DFT results

PdNiGe2 (Pmn21, no. 31) by r²SCAN+rVV10 (remark: doubtful: it includes the strain energy of another functional's geometry) => ΔE_f -0.32 eV/atom
SiO2 (10-10) surface (R32, no. 155), 4.6 Å film by WC => valence band maximum below the vacuum level 6.90 eV [expt.: SiO2 (amorphous): ionisation energy = 9.4 eV]
K3TaNb2O9 (Amm2, no. 38), neutral missing K atom (site 2 of 2), 30-atom cell by DFT (PBEsol) (remark: doubtful) => net magnetic moment of the simulation cell (spin only) 0.281 Bohr magnetons, maximum local spin moment 0.025 Bohr magnetons
YAlO3 (R32, no. 155) by DFT (PBE) (remark: doubtful) => reciprocal of the direction-averaged inverse hole effective mass 1.721 m_e
Hf4Ta2In5 (C2/c, no. 15) by optB88-vdW (remark: doubtful: it includes the strain energy of another functional's geometry) => ΔE_f -0.03 eV/atom
rutile SnO2 (P42/mnm, no. 136), P substituting for O, 1 in 16 by AM05 => net magnetic moment of the simulation cell (spin only) 0.926 Bohr magnetons, maximum local spin moment 0.351 Bohr magnetons
NiH (Fm-3m, no. 225) by BLYP => volume per atom 6.8 Å^3/atom
InAuNiSn (P3m1, no. 156) by MACE-MPA-0 (machine-learned potential) => arithmetic mean of the Voigt and Reuss shear moduli 30.34 GPa, Young's modulus (Voigt–Reuss–Hill average) 81.14 GPa, single-crystal elastic constant C11 113.0 GPa, single-crystal elastic constant C12 67.06 GPa, single-crystal elastic constant C13 57.84 GPa, single-crystal elastic constant C33 162.6 GPa